BiTa2S4 (R-3m) by anisotropic Eliashberg theory in PBEsol => superconducting transition temperature from anisotropic Eliashberg theory 4.3 K
MoTaN (#129) by anisotropic Eliashberg theory in PBEsol => superconducting transition temperature from anisotropic Eliashberg theory 4.8 K
Re3Ta3Si2B (#189) by anisotropic Eliashberg theory in PBEsol => superconducting transition temperature from anisotropic Eliashberg theory 2.9 K
Ba2Al2GeSi (Imm2) by anisotropic Eliashberg theory in PBEsol => superconducting transition temperature from anisotropic Eliashberg theory 6.1 K
LaBaSi4 (#119) by anisotropic Eliashberg theory in PBEsol => superconducting transition temperature from anisotropic Eliashberg theory 2.1 K
Ru2ZrSi2 (#139) by anisotropic Eliashberg theory in PBEsol => superconducting transition temperature from anisotropic Eliashberg theory 0.5 K
B2 ReTi by anisotropic Eliashberg theory in PBEsol => superconducting transition temperature from anisotropic Eliashberg theory 0.0 K
In5Sb (C2/m) by anisotropic Eliashberg theory in PBEsol => superconducting transition temperature from anisotropic Eliashberg theory 3.6 K
IrCuBe2 (Fm-3m) by anisotropic Eliashberg theory in PBEsol => superconducting transition temperature from anisotropic Eliashberg theory 0.0 K
NbTiCN (#123) by anisotropic Eliashberg theory in PBEsol => superconducting transition temperature from anisotropic Eliashberg theory 11.1 K
NbRu2Be (Fm-3m) by anisotropic Eliashberg theory in PBEsol => superconducting transition temperature from anisotropic Eliashberg theory 0.4 K
Li3Ga2 (R-3m) by anisotropic Eliashberg theory in PBEsol => superconducting transition temperature from anisotropic Eliashberg theory 0.0 K
Pb2Rh3Se2 (#166) by anisotropic Eliashberg theory in PBEsol => superconducting transition temperature from anisotropic Eliashberg theory 0.6 K
AgCu4Sr (#65) by anisotropic Eliashberg theory in PBEsol => superconducting transition temperature from anisotropic Eliashberg theory 0.0 K
PdAu2 (I4/mmm) by anisotropic Eliashberg theory in PBEsol => superconducting transition temperature from anisotropic Eliashberg theory 0.0 K
Al2Zn2Ca (#139) by anisotropic Eliashberg theory in PBEsol => superconducting transition temperature from anisotropic Eliashberg theory 0.0 K
Au2CaNaP2 (#164) by anisotropic Eliashberg theory in PBEsol => superconducting transition temperature from anisotropic Eliashberg theory 0.0 K
La3NiPd4 (P-6) by anisotropic Eliashberg theory in PBEsol => superconducting transition temperature from anisotropic Eliashberg theory 0.0 K
NaTl-type ZnLi by anisotropic Eliashberg theory in PBEsol => superconducting transition temperature from anisotropic Eliashberg theory 0.4 K
C15 Mo2Hf by anisotropic Eliashberg theory in PBEsol => superconducting transition temperature from anisotropic Eliashberg theory 0.0 K; vs measured: Mo2Hf (hP24 (Ni2Mn type), P63/mmc): superconducting temperature = 0.05 K
Mo3Re (R-3m) by anisotropic Eliashberg theory in PBEsol => superconducting transition temperature from anisotropic Eliashberg theory 12.9 K; vs measured: Mo0.75Re0.25 (Mo-base solid solution, Im-3m): superconducting temperature = 9.8 K (single crystal)
Ga2Ir3La (#191) by anisotropic Eliashberg theory in PBEsol => superconducting transition temperature from anisotropic Eliashberg theory 10.5 K
W2B (#87) by anisotropic Eliashberg theory in PBEsol => superconducting transition temperature from anisotropic Eliashberg theory 5.6 K; vs measured: W2B (I4/mcm): superconducting temperature = 3.1 K
HfTi2N3 (Immm) by anisotropic Eliashberg theory in PBEsol => superconducting transition temperature from anisotropic Eliashberg theory 8.4 K